Calculated properties

amorphous InGaZnO4 quenched at 3 K/ps, O atom (bonded to 1 In and 2 Ga; 2.68 Å from the defect) at interstitial H (charge -1; as a hydroxyl; nearest metals Ga at 2.5 Å, Zn at 2.5 Å, In at 2.6 Å, In at 2.6 Å and Zn at 3.3 Å) / LAK on r²SCAN geometries (remark: such values missed their lab check; a learned potential made the glass; it may ionize in a larger cell; metals trap two of the electrons, and in HSE06 such forms are almost never as stable as charge +1) / quadrupole coupling C_Q of ¹⁷O: 5.33 MHz